Computed values

Task: estimate the DFT-r2SCAN result for rhombohedral rubidium bismuth beryllium fluoride (RbBiBe2F8) in R32, no. 155.
Answer: average QTAIM charge of Rb 0.93 e, average QTAIM charge of Bi 2.32 e, average QTAIM charge of Be 1.78 e and average QTAIM charge of F -0.85 e

Q: What does DFT-r2SCAN give for rhombohedral Sr-Ni-Sn compound SrNi2Sn in R-3m, no. 166?
A: The average QTAIM charge of Sr is 1.37 e, the average QTAIM charge of Ni is -0.55 e and the average QTAIM charge of Sn is -0.27 e.

Task: estimate the r2SCAN+rVV10 result for orthorhombic cesium thorium sulfide (Cs2Th2S5) in Cmce, no. 64.
Answer: average QTAIM charge of Cs 0.80 e, average QTAIM charge of Th 2.35 e and average QTAIM charge of S -1.26 e

Q: What does DFT-r2SCAN give for A15 IrMo3?
A: The average QTAIM charge of Mo is 0.50 e and the average QTAIM charge of Ir is -1.49 e.

Task: estimate the DFT-r2SCAN result for Mg2InSn in P4/mmm.
Answer: average QTAIM charge of Mg 1.45 e, average QTAIM charge of In -1.22 e and average QTAIM charge of Sn -1.68 e

Q: What does DFT-r2SCAN give for rhombohedral BS3Se4Y8 in R-3m, no. 166?
A: The average QTAIM charge of Y is 1.73 e, the average QTAIM charge of B is -2.57 e, the average QTAIM charge of Se is -1.53 e and the average QTAIM charge of S is -1.72 e.

Task: estimate the DFT-r2SCAN result for monoclinic Os-Al compound Os4Al13 in C2/m, no. 12.
Answer: average QTAIM charge of Os -5.76 e and average QTAIM charge of Al 1.77 e

Q: What does DFT-r2SCAN give for trigonal BiF3?
A: The average QTAIM charge of Bi is 2.32 e and the average QTAIM charge of F is -0.77 e.

Q: What does DFT-r2SCAN give for monoclinic Ni-Au-Zn compound NiAuZn in P21/m, no. 11?
A: The average QTAIM charge of Ni is 0.06 e, the average QTAIM charge of Au is -0.56 e and the average QTAIM charge of Zn is 0.51 e.

Task: estimate the DFT-r2SCAN result for tetragonal Mg-Pd-Ga compound MgPd9Ga2 in P4/mmm, no. 123.
Answer: average QTAIM charge of Mg 1.62 e, average QTAIM charge of Pd -0.33 e and average QTAIM charge of Ga 0.70 e

Q: What does DFT-r2SCAN give for orthorhombic La2O8S2Ta3 in Pnnm, no. 58?
A: The average QTAIM charge of La is 2.19 e, the average QTAIM charge of Ta is 2.75 e, the average QTAIM charge of O is -1.29 e and the average QTAIM charge of S is -1.16 e.

Task: estimate the DFT-r2SCAN result for tetragonal potassium protactinium tantalum oxide (K2PaTaO6) in P4mm, no. 99.
Answer: average QTAIM charge of K 0.85 e, average QTAIM charge of Pa 2.97 e, average QTAIM charge of Ta 2.97 e and average QTAIM charge of O -1.27 e

Task: estimate the DFT-r2SCAN result for Mg3Rh2 in I4/mmm.
Answer: average QTAIM charge of Mg 1.52 e and average QTAIM charge of Rh -2.28 e

Task: estimate the DFT-r2SCAN result for G-phase Nb6Fe16Si7 in Fm-3m.
Answer: average QTAIM charge of Nb 0.97 e, average QTAIM charge of Fe -0.18 e and average QTAIM charge of Si -0.43 e

Task: estimate the DFT-r2SCAN result for monoclinic calcium gold nitride (Ca6Au3N) in P21/c, no. 14.
Answer: average QTAIM charge of Ca 1.35 e, average QTAIM charge of Au -1.99 e and average QTAIM charge of N -2.11 e

Q: What does DFT-r2SCAN give for eta-carbide-type Cu3OTi3?
A: The average QTAIM charge of Ti is 1.26 e, the average QTAIM charge of Cu is -0.76 e and the average QTAIM charge of O is -1.50 e.

Task: estimate the DFT-r2SCAN result for tetragonal La-Pd-Al-Sn compound La2Pd4Al3Sn in P-4m2, no. 115.
Answer: average QTAIM charge of La 1.59 e, average QTAIM charge of Pd -1.82 e, average QTAIM charge of Al 1.36 e and average QTAIM charge of Sn 0.01 e

Q: What does r2SCAN+rVV10 give for La6SiTe5 in C2/m?
A: The average QTAIM charge of La is 1.51 e, the average QTAIM charge of Si is -2.06 e and the average QTAIM charge of Te is -1.41 e.

Task: estimate the DFT-r2SCAN result for PuNi3-type Fe3Gd.
Answer: average QTAIM charge of Gd 1.26 e and average QTAIM charge of Fe -0.42 e

Q: What does DFT-r2SCAN give for trigonal cobalt beryllium germanide (Co3Be2Ge) in P-3m1, no. 164?
A: The average QTAIM charge of Co is -1.03 e, the average QTAIM charge of Be is 1.55 e and the average QTAIM charge of Ge is -0.02 e.

Task: estimate the DFT-r2SCAN result for tetragonal potassium zinc hafnium oxide (K2ZnHfO4) in I-4, no. 82.
Answer: average QTAIM charge of K 0.84 e, average QTAIM charge of Zn 1.30 e, average QTAIM charge of Hf 2.49 e and average QTAIM charge of O -1.37 e

Task: estimate the DFT-r2SCAN result for monoclinic Nb-Pd compound Nb4Pd in C2/m, no. 12.
Answer: average QTAIM charge of Nb 0.26 e and average QTAIM charge of Pd -1.04 e

Task: estimate the DFT-r2SCAN result for PbFCl-type ClEuO in P4/nmm, no. 129.
Answer: average QTAIM charge of Eu 2.05 e, average QTAIM charge of O -1.27 e and average QTAIM charge of Cl -0.78 e

Task: estimate the DFT-r2SCAN result for orthorhombic Ba-Pd-In compound BaPd2In4 in Pnma, no. 62.
Answer: average QTAIM charge of Ba 1.26 e, average QTAIM charge of Pd -0.91 e and average QTAIM charge of In 0.14 e

Task: estimate the DFT-r2SCAN result for monoclinic Ca-Ir-Zn compound Ca4Ir2Zn3 in C2/m, no. 12.
Answer: average QTAIM charge of Ca 1.24 e, average QTAIM charge of Ir -1.83 e and average QTAIM charge of Zn -0.43 e

Q: What does r2SCAN+rVV10 give for hexagonal Ba-Ag-Bi compound BaAgBi in P-6m2, no. 187?
A: The average QTAIM charge of Ba is 1.32 e, the average QTAIM charge of Ag is -0.40 e and the average QTAIM charge of Bi is -0.92 e.

Task: estimate the r2SCAN+rVV10 result for Cs4PoSe in P4/mmm.
Answer: average QTAIM charge of Cs 0.73 e, average QTAIM charge of Po -1.42 e and average QTAIM charge of Se -1.50 e

Q: What does DFT-r2SCAN give for tetragonal magnesium copper arsenide (MgCu4As2) in P42/mnm, no. 136?
A: The average QTAIM charge of Mg is 1.66 e, the average QTAIM charge of Cu is 0.12 e and the average QTAIM charge of As is -1.07 e.

Task: estimate the DFT-r2SCAN result for TiRuRh2 in P4/mmm.
Answer: average QTAIM charge of Ti 1.53 e, average QTAIM charge of Ru -0.34 e and average QTAIM charge of Rh -0.59 e

Q: What does DFT-r2SCAN give for orthorhombic V-Zn-Al compound V12ZnAl3 in Pmmm, no. 47?
A: The average QTAIM charge of V is 0.19 e, the average QTAIM charge of Zn is -1.13 e and the average QTAIM charge of Al is -0.40 e.

Task: estimate the r2SCAN+rVV10 result for triclinic rubidium thallium zinc chloride (RbTlZn2Cl8) in P-1, no. 2.
Answer: average QTAIM charge of Rb 0.88 e, average QTAIM charge of Tl 1.38 e, average QTAIM charge of Zn 1.18 e and average QTAIM charge of Cl -0.58 e

Task: estimate the DFT-r2SCAN result for orthorhombic Al2Mo3O12.
Answer: average QTAIM charge of Al 2.62 e, average QTAIM charge of Mo 2.80 e and average QTAIM charge of O -1.14 e